NaScAs2O7 in C2 by DD-RSH-CAM => theoretical band gap 8.18 eV
Hf2MoCu in Fm-3m by HSE06 => theoretical band gap 0.00 eV
Na2HfI6 in R-3 by TASK => theoretical band gap 3.20 eV
Mg2GaGe in Amm2 by HSE06 => theoretical band gap 0.00 eV
SrPbF6 in Fm-3m by DD-r²SCANH => theoretical band gap 10.11 eV
BeCd2Zn3Te6 in P3m1 by GW (G0W0 from r²SCAN) => theoretical band gap 2.01 eV
CsBaN3O6 in R3 by HSE06 => theoretical band gap 4.37 eV
BaVBiO6 in P312 by PBEsol => theoretical band gap 0.93 eV